Crystal  Theory  Remark  Result
Zn27.4Sn13.3Ga2.1O57.2 glass  r2SCAN+rVV10  a learned potential made the glass; this method failed its lab check; its conductivities tend to be low  AF thermal conductivity at 100 K 0.471 W/mK; AF thermal conductivity at 150 K 0.615 W/mK; AF thermal conductivity at 200 K 0.712 W/mK; AF thermal conductivity at 250 K 0.779 W/mK; AF thermal conductivity at 400 K 0.880 W/mK; AF thermal conductivity at 500 K 0.910 W/mK
Hf25.4Al5.8Si3.1O65.7 glass  r2SCAN+rVV10  a learned potential made the glass; this method failed its lab check; its conductivities tend to be low  AF thermal conductivity at 100 K 0.373 W/mK; AF thermal conductivity at 150 K 0.530 W/mK; AF thermal conductivity at 200 K 0.653 W/mK; AF thermal conductivity at 250 K 0.746 W/mK; AF thermal conductivity at 400 K 0.899 W/mK; AF thermal conductivity at 500 K 0.948 W/mK
germanium-antimony-tellurium glass (8 at.% Ge, 8 at.% Sb and 84 at.% Te)  r2SCAN+rVV10  a learned potential made the glass; this method failed its lab check; its conductivities tend to be low  AF thermal conductivity at 600 K 0.136 W/mK
indium-silicon-tellurium glass (12 at.% In, 35 at.% Si and 53 at.% Te)  r2SCAN+rVV10  a learned potential made the glass; this method failed its lab check; its conductivities tend to be low  AF thermal conductivity at 100 K 0.113 W/mK; AF thermal conductivity at 150 K 0.119 W/mK; AF thermal conductivity at 200 K 0.122 W/mK; AF thermal conductivity at 250 K 0.123 W/mK; AF thermal conductivity at 400 K 0.125 W/mK; AF thermal conductivity at 500 K 0.126 W/mK